mBEEF predicts that a neutral missing Pt atom (VPt) (next to 4 In, 6 Pd and 2 Pt) in InPdPt (C2/m) (36-atom supercell, referenced to the pure elements) (remark: doubtful: it includes the strain energy of another functional's geometry) has a formation enthalpy of 0.73 eV.
HSE06 predicts that ordered ZnSe<sub>0.5</sub>Te<sub>0.5</sub> (Cm) has a calculated widest band gap in the vicinity of the Fermi level of 2.078 eV and a calculated energy separation between the highest filled and lowest empty states of 2.078 eV. In experiments on ZnSe0.5Te0.5 (alloy, F-43m), the band gap is 2.3 eV.
MACE-MPA-0 (machine-learned potential) predicts that Al<sub>5</sub>NiCo<sub>4</sub> (P4/mmm) has an arithmetic mean of the Voigt and Reuss shear moduli of 105.0 GPa, a VRH Young's modulus of 264.8 GPa, an elastic tensor component C<sub>11</sub> of 285.5 GPa, an elastic tensor component C<sub>12</sub> of 135.9 GPa, an elastic tensor component C<sub>13</sub> of 135.2 GPa and an elastic tensor component C<sub>33</sub> of 279.0 GPa.
HSEsol+SOC predicts that the (100) surface of Ga2STe2 (Imm2) (12.3 Å film) has an electron affinity χ of 3.74 eV.
PBEsol+DMFT predicts that Ga<sub>2</sub>Co<sub>2</sub>Sr(100) (P4/nmm) (4.2 Å thick film) has a max. long-lived d moment (PM state) of 0.891 μB, a max. d-shell μ<sub>inst</sub> of 1.557 μB and a quasiparticle mass enhancement factor m*/m<sub>b</sub> of 2.356.
r2SCAN+rVV10 gives FeSeO<sub>4</sub>(100) (Pmn2<sub>1</sub>) (11.9 Å thick film) (remark: not the ground state) a highest spin magnetic moment among all atomic sites of 3.539 μB.
r2SCAN gives IrK<sub>4</sub>O<sub>4</sub> (C2/m) a highest spin magnetic moment among all atomic sites of 1.361 μB.
MS-B86bl predicts that a two-dimensional crystal of Co<sub>2</sub>MnSe<sub>6</sub> (C2/m) (2-layer stack) has a magnetic moment per atom of 0.30 μB per atom.
BEEF-vdW gives neutral interstitial Li (Li<sub>i</sub>) in AuScO<sub>3</sub> (Cmmm) (30-atom supercell, referenced to the pure elements) (remark: doubtful: it includes the strain energy of another functional's geometry) a formation enthalpy of -1.91 eV.
PBEsol gives MgCdSSe (Pm) a minimum optical phonon frequency ω<sub>min</sub> at the Γ point (imaginary modes negative) of 43.92 cm-1.
HSE06 gives Nb substituting for Ta (NbTa) (next to 10 Co and 2 Rh) in Co<sub>8</sub>RhTa<sub>3</sub> (P2/m) (substituted fraction x = 1/6) a near-Fermi-level density of states (DOS, window half-width ≈ 0.4 eV) of 0.384 states/eV per atom.
MACE-MPA-0 (machine-learned potential) predicts that a neutral missing Pd atom (Va<sub>Pd</sub>) (next to 5 Ge, 3 Ni, 4 Pd and 1 V) in Ni<sub>3</sub>Pd<sub>4</sub>VGe<sub>4</sub> (Amm2) (36-atom supercell, referenced to the pure elements) has a formation enthalpy of 1.30 eV.
PBEsol predicts that AlZr<sub>4</sub>(110) (I4/m) (19.8 Å thick film) has a specific surface energy of 2.10 J m-2.
r2SCAN-L gives a neutral missing Pd atom (VPd) in PdHF<sub>6</sub> (C2/m) (32-site supercell) a near-Fermi-level density of states (DOS, window half-width ≈ 0.4 eV) of 0.889 states/eV per atom.
GAM gives beta-B<sub>2</sub>O<sub>3</sub>(010) (Cmc2<sub>1</sub>) (6.9 Å thick film) an electron affinity χ of 1.02 eV.
PBEsol predicts that a neutral missing vanadium atom (Va<sub>V</sub>) (14-fold site) in V<sub>9</sub>Ti<sub>4</sub> (R-3m) (52-atom cell, Ti-rich growth conditions) has a formation enthalpy of 2.38 eV.
HSE06 predicts that vanadium substituting for Ir in Ir<sub>2</sub>Sc<sub>2</sub>O<sub>7</sub> (Fd-3m) (substituted fraction x = 1/8) has a near-Fermi-level density of states (DOS, window half-width ≈ 0.4 eV) of 0.054 states/eV per atom, a near-E<sub>F</sub> spin polarization of -91.37 %, a M<sub>tot</sub> per cell of 4 μB and a highest spin magnetic moment among all atomic sites of 0.584 μB.
LDA predicts that a two-dimensional crystal of TiHfS<sub>2</sub>Se<sub>2</sub> (Pm) (layer count 1) has an electron affinity χ of 5.69 eV.
rVV10 predicts that Br substituting for S (site 2 of 3) in PtTa2S6 (C2/m) (1 in 18) has a near-Fermi-level density of states (DOS, window half-width ≈ 0.4 eV) of 0.155 states/eV per atom.
MACE-MPA-0 (machine-learned potential) gives a neutral Pd vacancy in Sc4PdGa3 (Pmm2) (32-atom cell, from the pure elements) a formation enthalpy of 2.46 eV.
r2SCAN+rVV10 gives TiZrN(010) (C2/m) (4.7 Å thick film) a specific surface energy of 2.49 J m-2.
PBEsol gives a (10-10) film of Zr2NiZn3 (about 9 Å thick (on the ordered crystal's own axes), with Li for the outermost Zn) an average nearest-neighbor distance ⟨d<sub>NN</sub>⟩ of 2.623 angstrom, a thickness between the outermost atoms of 7.850 angstrom and a distance from a substituent to the closest unsubstituted atom of the slab of 2.689 angstrom.
r2SCAN gives neutral P on the Ga site (PGa) (site 1 of 2) in famatinite-type In<sub>0.25</sub>Ga<sub>0.75</sub>P (I-42m) (32-site supercell) (remark: doubtful) a M<sub>tot</sub> per cell of 0.216 μB and a highest spin magnetic moment among all atomic sites of 0.031 μB.
HSE06 predicts that Ti substituting for Sn (TiSn) in SnBi<sub>2</sub>CaO<sub>6</sub> (R3) (substituted fraction x = 1/4) has a calculated widest band gap in the vicinity of the Fermi level of 4.098 eV and a calculated energy separation between the highest filled and lowest empty states of 4.098 eV.